Simulation summary

[r2SCAN, from the Fermi surface] Mn2Co3Ge in P-3m1: mean plasma frequency = 2.91 eV